First-principles data

Q: What does r2SCAN give for a neutral yttrium vacancy (next to 5 As and 1 Sb) in Y4As3Sb (space group Cmmm, #65) (32-atom cell, from the pure elements)?
A: The defect formation enthalpy ΔHf is 6.4 eV.

Q: What does rSCAN give for a neutral tellurium vacancy (4-fold site) in SrScCuTe3 (space group P21/m, #11) (24-atom cell, from the pure elements) (remark: doubtful: it includes the strain energy of another functional's geometry)?
A: The defect formation enthalpy ΔHf is 2.8 eV.

Q: What does r2SCAN+D3(BJ) give for a neutral Ta vacancy in NaBaTa2O6 (space group Cmmm) (30-atom cell, from the pure elements) (remark: doubtful: it includes the strain energy of another functional's geometry)?
A: The defect formation enthalpy ΔHf is 9.5 eV.

Q: What does LDA give for a neutral scandium vacancy (next to 4 Pt and 4 Ru) in Sc3Ru2Pt (space group P-3m1, #164) (36-atom cell, from the pure elements) (remark: doubtful: it includes the strain energy of another functional's geometry)?
A: The defect formation enthalpy ΔHf is 5.0 eV.

Q: What does r2SCAN give for a neutral chlorine vacancy in RbBrCl2 (space group R-3m, #166) (48-atom cell, from the pure elements)?
A: The defect formation enthalpy ΔHf is 1.3 eV.

Task: estimate the r2SCAN result for a neutral Cu-on-Mg antisite in Mg2ScCu9 (space group C2/m) (36-atom cell, from the pure elements).
Answer: defect formation enthalpy ΔHf 0.8 eV

Q: What does BEEF-vdW give for a neutral C vacancy (site 4 of 4) in HfTa5C6 (space group P4/mmm) (48-atom cell, from the pure elements) (remark: doubtful: it includes the strain energy of another functional's geometry)?
A: The defect formation enthalpy ΔHf is 0.6 eV.

Task: estimate the r2SCAN result for neutral gold on the indium site (next to 4 Au, 3 In and 3 Sn) in PdAu3In3Sn3 (space group P3m1, #156) (30-atom cell, from the pure elements) (remark: doubtful).
Answer: defect formation enthalpy ΔHf 0.3 eV

Task: estimate the PBEsol result for neutral potassium on the rubidium site in RbKMgH4 (space group I4mm, #107) (63-atom cell, from the pure elements).
Answer: defect formation enthalpy ΔHf -0.1 eV

Q: What does HSE06 give for neutral rhodium on the copper site in RhCu (space group I41/amd, #141) (32-atom cell, Cu-rich) (remark: doubtful: it includes the strain energy of another functional's geometry)?
A: The defect formation enthalpy ΔHf is -0.2 eV.

Q: What does r2SCAN+rVV10 give for neutral tungsten on the arsenic site (8-fold site) in tungsten diarsenide (space group C2/m, #12) (36-atom cell, As-rich)?
A: The defect formation enthalpy ΔHf is 2.7 eV.

Task: estimate the MACE-MPA-0 (machine-learned potential) result for a neutral oxygen vacancy (site 3 of 3) in Sr3La4O9 (space group R3, #146) (32-atom cell, from the pure elements).
Answer: defect formation enthalpy ΔHf 5.3 eV

Q: What does BEEF-vdW give for a neutral nickel vacancy in VNiGa (space group I4mm, #107) (27-atom cell, from the pure elements) (remark: doubtful: it includes the strain energy of another functional's geometry)?
A: The defect formation enthalpy ΔHf is 1.4 eV.

Task: estimate the r2SCAN+SOC result for a neutral H interstitial in Nb5Pd2 (space group I4/mmm) (35-atom cell, Nb-rich) (remark: doubtful: it includes the strain energy of another functional's geometry).
Answer: defect formation enthalpy ΔHf -0.4 eV

Q: What does r2SCAN+rVV10 give for neutral manganese on the lanthanum site in La2MnRh4Ge3 (space group P-4m2, #115) (30-atom cell, from the pure elements) (remark: not the ground state; doubtful: it includes the strain energy of another functional's geometry)?
A: The defect formation enthalpy ΔHf is 3.1 eV.

Task: estimate the r2SCAN result for neutral scandium on the lutetium site in YLuSc2O6 (space group R3, #146) (40-atom cell, from the pure elements).
Answer: defect formation enthalpy ΔHf 0.2 eV